[hybrid DFT (HSE06)] LiRaFeF6 in P312, (11-20) surface, 5.3 Å film: calculated E_gap = 5.21 eV
[HSE03] (100) Th₂Pd₂In surface in P4/mbm, no. 127, 11.7 Å slab: calculated E_gap = 0.00 eV
[DFT (LDA)] Y₂Cr₂CoAl in C2/m, no. 12: calculated E_gap = 0.00 eV
[hybrid DFT (HSE06)] NiAlS2 in I-42d, (110) surface, 7.3 Å film: calculated E_gap = 2.62 eV
[hybrid DFT (HSE06)] (100) LaPtGe₃ surface in P2/m, no. 10, 4.2 Å slab: calculated E_gap = 0.00 eV
[BLYP] (110) ScHfCu surface in I4mm, no. 107, 6.7 Å slab: calculated E_gap = 0.00 eV
[HSE06+D3(BJ)] SiGeBi₂Te₆ in P31m, no. 157: calculated E_gap = 0.65 eV
[HISS] Y3AgZn2 in P4/mmm, (110) surface, 10.0 Å film: calculated E_gap = 0.00 eV
[DFT (r2SCAN)] WRu3 in I4/mmm, (100) surface, 5.7 Å film: calculated E_gap = 0.00 eV
[EV93] ScTiIr, (001)-cut slab, approximately 8 Å thick, indexed in the ordered unit cell, with La on the outermost Sc sites: calculated E_gap = 0.00 eV
[hybrid DFT (HSE06)] Li₈SnGeO₈ in Amm2, no. 38: calculated E_gap = 5.01 eV
[hybrid DFT (HSE06)] Cs₂LiAgBr₄ in P4mm, no. 99: calculated E_gap = 3.30 eV
[DFT (r2SCAN)] (010) InSn₅ surface in Cmmm, no. 65, 21.6 Å slab: calculated E_gap = 0.00 eV
[DFT (r2SCAN)] (101̄0) Zr₃Pt₂AuAl₃ surface in P6̄2m, no. 189, 17.7 Å slab: calculated E_gap = 0.00 eV
[r²SCAN+rVV10] Si₂S in P2₁/m, no. 11: calculated E_gap = 0.18 eV
[sX-LDA] Na2LiSc6Nb3N12 in Fmm2: calculated E_gap = 1.62 eV